Simulation summary

ωB97X-D3(BJ) predicts that gaseous Sn(OH)(dmap)⁺ (doublet, cation of: (1-dimethylamino-2-propoxo)(hydroxo)tin) has a smallest tin–oxygen internuclear separation (central atom to ligand) of 1.944 Å, a longest centre–ligand distance r_max(Sn–O) of 1.954 Å, a Sn–N distance of 2.215 Å, a θ_min(N–Sn–O) of 85 deg, a maximum N-Sn-O angle of 97 deg and an oxygen–tin–oxygen angle of 112 deg.